According to r2SCAN+rVV10, PCl3 adsorbed on α-cristobalite SiO2(101) with a mixed termination of 2.4 trimethylsiloxy and 2.4 OH nm⁻² (molecularly adsorbed at 0.61 per nm²) (remark: distant slab atoms move, so it may depend on the cell's size; one of several forms of this termination) has a shortest non-bonded adsorbate P to surface H distance of 2.70 angstrom and a largest Δr(P–Cl) upon adsorption of 0.008 angstrom.